{"formula": "ordered In₀.₄Al₀.₆P(100) surface", "sg": "Imm2, #44", "case": "slab thickness = 4.0 Å", "xc": "DFT (PBE)", "ionization energy [eV]": 5.79}
{"formula": "Ge3Si", "sg": "P-4m2", "case": "(100) surface, 9.9 Å film, hydrogen-capped", "xc": "DFT-LDA", "remark": "doubtful: it includes the strain energy of another functional's geometry", "surface energy relative to the bulk and H2 molecules [J/m²]": 0.149}
{"formula": "TiWGe(101̄0) surface", "sg": "P6̄2m, #189", "case": "slab thickness = 6.1 Å", "xc": "DFT (PBE)", "density of states within about 0.2 eV of the Fermi level [states/eV per atom]": 0.933}
{"formula": "α-caesium chloride(110) surface", "case": "slab thickness = 5.7 Å", "xc": "r2SCAN meta-GGA", "electron affinity [eV]": 0.53}
{"formula": "GeSi₂(112̄0) surface", "sg": "P3̄m1, #164", "case": "7.8 Å film with H-terminated surfaces", "xc": "DFT-LDA", "electron affinity [eV]": 3.56}
{"formula": "ordered Mg₀.₅Zn₀.₅O(112̄0) surface", "sg": "P3m1, #156", "case": "slab thickness = 8.2 Å", "xc": "r2SCAN meta-GGA", "remark": "doubtful: it includes the strain energy of another functional's geometry", "surface energy [J/m2]": 1.35}
{"formula": "RhPtCo₃Al₁₀", "sg": "Pm, #6", "case": "neutral Pt-on-Co antisite (Pt(Co)) (next to 8 Al, 1 Co and 1 Rh), 30-site supercell, all Δμ = 0 relative to the elemental phases", "xc": "MACE-MPA-0 (machine-learned potential)", "defect formation energy [eV]": -0.65}
{"formula": "In₃PAsSb(112̄0) surface", "sg": "P3m1, #156", "case": "slab thickness = 8.7 Å", "xc": "DFT (PBE)", "computed band gap [eV]": 1.06}
{"formula": "ordered MgS₀.₅Se₀.₅(112̄0) surface", "sg": "R3̄m, #166", "case": "slab thickness = 7.5 Å", "xc": "RPBE", "electron affinity [eV]": 3.46}
{"formula": "ordered Si₀.₅Ge₀.₅", "sg": "Imm2, #44", "case": "neutral Si vacancy (V(Si)), supercell of 32 atoms, under germanium-rich conditions", "xc": "DFT-LDA", "remark": "doubtful: it includes the strain energy of another functional's geometry", "defect formation energy [eV]": 3.17}
{"formula": "Ga₂AlSb₃(100) surface", "sg": "Imm2, #44", "case": "slab thickness = 8.7 Å", "xc": "DFT (PBEsol)", "electron affinity [eV]": 4.08}
{"formula": "Sc₆TaNbO₁₄", "sg": "C2, #5", "xc": "DFT (PBE)", "volume [Å³/atom]": 12.0}
{"formula": "AlIn₂Ga₃As₆", "sg": "Cm, #8", "xc": "HSE03", "remark": "doubtful: it includes the strain energy of another functional's geometry", "energy of mixing from InGaAs2 and AlGaAs2 in the R3m structure [meV/atom]": -2.126}
{"formula": "α-quartz germanium(IV) oxide(0001) surface", "sg": "P3₁21, #152", "case": "slab thickness = 7.7 Å", "xc": "DFT (PBE)", "surface energy [J/m2]": 0.78}
{"formula": "Pb2SnSe3", "sg": "P-3m1", "xc": "vdW-DF-cx", "remark": "doubtful: it includes the strain energy of another functional's geometry", "energy of formation [eV/atom]": -0.54}
{"formula": "ordered In₀.₅Ga₀.₅Se", "sg": "R3m, #160", "xc": "PET-OMAD-S+D3(BJ) (machine-learned potential)", "bulk modulus [GPa]": 36}
{"formula": "In3GaSb4", "sg": "Cm", "xc": "DFT (PBE)", "shear modulus (Hill average) [GPa]": 20.37, "Young's modulus (Hill average) [GPa]": 51.89, "Poisson's ratio (Hill average)": 0.274, "Vickers hardness (empirical estimate) [GPa]": 3.076, "longitudinal speed of sound in a polycrystal [km/s]": 3.490, "transverse speed of sound in a polycrystal [km/s]": 1.948}
{"formula": "Ti₃IrSi₄", "sg": "Pm, #6", "xc": "DFT (PBEsol)", "density of states within about 0.4 eV of the Fermi level [states/eV per atom]": 0.572}
{"formula": "CsTlP₂S₆(100) surface", "sg": "Imm2, #44", "case": "slab thickness = 14.2 Å", "xc": "DFT (PBE)", "electron affinity [eV]": 3.85}
{"formula": "Ga₆BiPO₁₄", "sg": "R3m, #160", "xc": "SevenNet-0 (machine-learned potential)", "bulk modulus [GPa]": 112}
{"formula": "Cu₄SeSO₁₀", "sg": "Cm, #8", "xc": "DFT (PBE)", "spin polarisation near the Fermi level [%]": -21.67, "largest spin moment on one atom [μB]": 0.387, "energy of mixing from Cu2SO5 and Cu2SeO5 in the C2/m structure [meV/atom]": 0.982}
{"formula": "Pb₆S₅Se", "sg": "C2/m, #12", "xc": "DFT (PBEsol)", "shortest distance between two atoms [Å]": 2.934}
{"formula": "rock-salt lanthanum monoantimonide", "sg": "Fm3̄m, #225", "case": "neutral La vacancy (V(La)), supercell of 32 atoms, under antimony-rich conditions", "xc": "r2SCAN meta-GGA", "defect formation energy [eV]": 3.14}
{"formula": "Na₂CuF₄", "sg": "P2₁/c, #14", "xc": "DFT-LDA", "remark": "doubtful: it includes the strain energy of another functional's geometry", "energy of formation [eV/atom]": -2.36}